Simulation summary

* rhombohedral B2Ir2Ru in R3m, rhombohedral: DFT-PBE formation energy -0.2 eV/atom
* trigonal Cd3H4O5 in P-3m1, trigonal: r2SCAN+D3 volume 10 Å³/atom
* rhombohedral BBiO3 in R3m, rhombohedral: hybrid DFT (HSE06) calculated band gap 4.4 eV
* spinel Al2CdO4 in Fd-3m, cubic: r2SCAN+rVV10 density 5.24 g/cm³, energy above competing phases 37 meV/atom, cohesive energy 5.63 eV/atom